DFT results

We ran LDA on a (110)-oriented surface of cubic NpTe (Fm3̄m) (t_film = 10.8 Å) and found that its magnetic moment per atom is 2.3 μB/atom. When the (11-20) surface of FeCoPt (P-6m2) (8.2 Å film) is calculated with AM05 (remark: doubtful: it includes the strain energy of another functional's geometry), the surface energy per unit area is 2.4 J m⁻². We ran HSE06 on cubic PtZn₇ (Fm3̄m) and found that its density of states within about 0.4 eV of the Fermi energy is 0.216 states/eV per atom. We ran r²SCAN on a (112̄0)-oriented surface of trigonal ordered MgSe₀.₅Te₀.₅ (P3m1) (t_film = 8.8 Å) and found that its CBM depth below vacuum is 3.0 eV. We ran SevenNet-l3i5 (machine-learned potential) on tetragonal MoRh₄ (I4/m) and found that its bulk elastic modulus is 255 GPa. When cubic ordered CaSi₀.₅Ge₀.₅O₃ (Fm3̄m) is calculated with HISS, the computed band gap Eg is 5.5 eV. When monoclinic TiNbN₂ (P2/m) is calculated with OFR2, the density of states within about 0.4 eV of the Fermi energy is 0.442 states/eV per atom. When In on the Ge site (In_Ge) in orthorhombic ZnGeO₃ (Pnma) (1-in-8 replacement) is calculated with r²SCAN+D3(BJ)-ATM, the computed largest eigenvalue gap in the neighborhood of the Fermi level is 2.601 eV and the computed electronic gap between occupied and empty levels is 0.000 eV. We ran SevenNet-l3i5 (machine-learned potential) on Si on the Zn site (Si_Zn) in chalcopyrite ZnSnAs₂ (1-in-10 replacement) and found that its substitution energy E_sub is 0.7 eV. When a neutral Cr vacancy (V_Cr) in tetragonal BaCrNiAs₂ (I4̄m2) (25-site supercell) is calculated with PBEsol, the mean outward relaxation of the nearest neighbours around the defect is -0.124 angstrom and the largest atomic shift in the host crystal is 0.171 angstrom. When Au4ZnGe (Fddd) is calculated with PBEsol, the length of lattice vector a is 6.262 angstrom, the lattice parameter b is 9.050 angstrom, the cell length c is 14.70 angstrom, the density is 14.77 g/cm^3, the avg. NN distance rNN is 2.669 angstrom and the minimum nearest-neighbour distance is 2.667 angstrom. We ran r²SCAN on triclinic ordered Mg₀.₅Zn₁.₅GaPN₄ (P1) and found that its CBM effective mass is 0.30 m0.